{"formula": "CuVO₃", "sg": "Im3̄, cubic", "xc": "r2SCAN", "mass per unit volume [g cm⁻³]": 5.74, "E_hull (compound itself excluded from the hull) [meV per atom]": 76, "cohesive energy Ec [eV/atom]": 5.26, "total DOS at the Fermi energy [per eV per atom]": 0.27}
{"formula": "BaNi₂TiO₆", "sg": "Cm, monoclinic", "xc": "r2SCAN+U", "atomic volume [Å^3/atom]": 12}
{"formula": "Ba₃Sc₄O₉", "sg": "P6₃/m, hexagonal", "xc": "r2SCAN", "mass per unit volume [g cm⁻³]": 5.24, "E_hull (compound itself excluded from the hull) [meV per atom]": 49, "cohesive energy Ec [eV/atom]": 6.46}
{"formula": "Zr₅Os₃C", "sg": "P4/mmm, tetragonal", "xc": "r2SCAN", "magnetic moment per atom [μB per atom]": 0.0}